## ZrMn₆Ge₆ [No. 191]
r2SCAN results
shear modulus G: 103 GPa
Young modulus: 249 GPa
lateral contraction ratio ν: 0.21
mass density: 7.74 g/cc
bulk modulus: 144 GPa
universal anisotropy index A^U: 0.18

## KFe₂S₃ [No. 63]
r2SCAN results
shear modulus G: 11.3 GPa
Young modulus: 28.7 GPa
lateral contraction ratio ν: 0.27
mass density: 2.97 g/cc
bulk modulus: 18.7 GPa
universal anisotropy index A^U: 1.8
experimental value: density = 3.1 g/cm³ (rasvumite, measured specific gravity)

## Y₅RuAu₂ [No. 55]
r2SCAN results
shear modulus G: 21.6 GPa
Young modulus: 59.0 GPa
lateral contraction ratio ν: 0.36
mass density: 7.76 g/cc
bulk modulus: 70.4 GPa
universal anisotropy index A^U: 0.75

## CaAl₂S₄ [No. 62]
r2SCAN results
shear modulus G: 29.2 GPa
Young modulus: 75.7 GPa
lateral contraction ratio ν: 0.30
mass density: 2.45 g/cc
bulk modulus: 60.7 GPa
universal anisotropy index A^U: 0.30